Q: What does r2SCAN+rVV10 give for Mg-Hf co-doped wurtzite Al0.75Sc0.25N with 4.17% Mg and 4.17% Hf on the cation sites (stress-free, one quasi-random Al32Sc12Hf2Mg2N48 cell)?
A: The effective CN of Al is 4.0, the average bond distance of Al to its bonded neighbors is 1.904 Å, the effective CN of Hf is 4.0, the average bond distance of Hf to its bonded neighbors is 2.038 Å, the effective CN of Sc is 4.0 and the average bond distance of Sc to its bonded neighbors is 2.079 Å.